Simulation summary

amorphous InGaZnO4, O atom (of a hydroxyl; neighbours Zn at 1.97 Å (which has 4 O), Zn at 2.10 Å (5 O), In at 2.18 Å (6 O); H at 0.993 Å; 0.99 Å from the defect) at interstitial H (charge -1; as a hydroxyl; nearest metals Zn at 2.4 Å, Zn at 2.5 Å, Zn at 2.6 Å, In at 2.6 Å and Ga at 2.8 Å) / r2SCAN ΔSCF (remark: a learned potential made the glass; it may ionize in a larger cell; metals trap two of the electrons, and in HSE06 such forms are almost never as stable as charge +1; without the cell's charged background, about 0.2 eV higher per unit of positive charge) / ΔE_B(O 1s) with respect to the pristine-film O average: 1.44 eV